Calculated properties

| Crystal | Case | Theory | Remark | net areal density of W atoms added per cycle at 100 °C [atoms/nm²] | net areal density of W atoms added per cycle at 200 °C [atoms/nm²] | net areal density of W atoms added per cycle at 300 °C [atoms/nm²] | net areal density of W atoms added per cycle at 400 °C [atoms/nm²] |
|---|---|---|---|---|---|---|---|
| thermal ALD of W on W(110) from W((CH3)3CN)2(N(CH3)2)2, then N2O | doses: 10 Pa for 2 s then 100 Pa for 10 s, with 5 s purges | a mean-field microkinetic model on optB88-vdW//rev-vdW-DF2 (worse than guessing on published processes) | this model missed its lab check; the model has no sink for the precursor's carbon, so any that stays limits growth; saturation is unsure, as dense layers rebuild the surface; no growth of W, with solid W17O47 favoured; that may be false, as this functional puts deposition too far uphill | 0.00 | 0.00 | 0.00 | 0.00 |